Computed values

formula; symmetry; system; theory; remark; distance from the Sr atom to its nearest neighbour, F (charge +2) [Å]; displacement of the Sr atom from the lattice site (charge +2) [Å]; distance from the Sr atom to its nearest neighbour, F (charge +1) [Å]; displacement of the Sr atom from the lattice site (charge +1) [Å]; distance from the Sr atom to its nearest neighbour, F (charge 0) [Å]; displacement of the Sr atom from the lattice site (charge 0) [Å]
alpha-AlF3; R-3c; substitutional Sr impurity at the Al site (SrAl); HSE06; this charge state isn't settled; 2.16; 0.94; 2.24; 0.86; 2.22; 0.22